Task: estimate the DFT-PBEsol result for Na2ThF6 [P-62m].
Answer: calculated smallest direct gap 6.728 eV